{"formula": "Hf2ZrC3", "sg": "P-3m1", "case": "(10-10) surface, 8.5 Å film", "xc": "r2SCAN+SOC", "density of states within about 0.2 eV of the Fermi level [states/eV per atom]": 0.603}